{"compound": "MgVO3", "space_group": "Cmcm", "system": "In substituting for Mg, 1 in 6", "method": "v2-sregTM", "remark": "doubtful", "calculated largest eigenvalue gap in the neighborhood of the Fermi level [eV]": 2.009}
{"compound": "TaS2", "space_group": "R-3m", "method": "rVV10", "calculated band gap E_g [eV]": 0.00}
{"compound": "orthorhombic Na2CdBr3Cl", "space_group": "#38", "method": "r2SCAN", "volume per atom [Å^3/atom]": 28.4}
{"compound": "triclinic LiMnPO5", "space_group": "#2", "system": "point defect N_P, 1 in 4", "method": "r2SCAN", "substitution energy E_sub [eV]": 10.21}
{"compound": "tetragonal RuCuAl3", "space_group": "#107", "method": "PBEsol", "average DOS within approximately ±0.2 eV of the Fermi level [states/eV per atom]": 0.284, "Hill-averaged shear modulus G_H [GPa]": 81.15, "E_Hill [GPa]": 207.1, "C11 [GPa]": 226.3, "C12 [GPa]": 125.1, "C13 [GPa]": 107.5}
{"compound": "tetragonal Zr5MnSb2", "space_group": "#140", "method": "r2SCAN", "remark": "doubtful; without LO-TO splitting", "highest optical phonon frequency at Γ [1/cm]": 262}
{"compound": "trigonal ScInAl2N4 (11-20) surface", "space_group": "#156", "system": "8.3 Å film", "method": "r2SCAN", "CBM depth below vacuum [eV]": 3.07}
{"compound": "monoclinic Sr2Au3Ag (010) surface", "space_group": "#8", "system": "7.1 Å film", "method": "r2SCAN+SOC", "workfunction [eV]": 3.46}
{"compound": "orthorhombic UPd2Si2", "space_group": "#69", "system": "point defect Pt_Pd, 1 in 12", "method": "LDA", "average DOS within approximately ±0.4 eV of the Fermi level [states/eV per atom]": 1.557, "total spin moment m_s of the cell [Bohr magnetons]": 0.000, "largest atomic spin magnetic moment [Bohr magnetons]": 1.805}
{"compound": "CsNaCd2Sb2", "space_group": "P-3m1", "system": "(11-20) surface, 4.8 Å film", "method": "HSE06", "calculated minimum direct band gap [eV]": 1.335}
{"compound": "Mo3WTe8", "space_group": "Pm", "method": "OFR2", "average DOS within approximately ±0.4 eV of the Fermi level [states/eV per atom]": 0.310}
{"compound": "trigonal Cd5ZnS5Te", "space_group": "#156", "system": "point defect Ag_Cd (site 3 of 5), 1 in 20", "method": "HSE06", "remark": "doubtful: it includes the strain energy of another functional's geometry", "substitution energy E_sub [eV]": 1.86}